Calculations on monolayer H-terminated Ge(110) (one H per top Ge atom) after adsorbing 4.4 HF molecules per nm² (1.36 nm² surface cell) with r²SCAN+rVV10 (remark: a rebuilt layer, which a real surface needn't reach; from a provisional projection) yield an average F–Ge ICOHP of added F bonded to 1 Ge of -7.30 eV and an avg. F-Ge bond order from ICOBI, added F on 1 Ge of 0.67.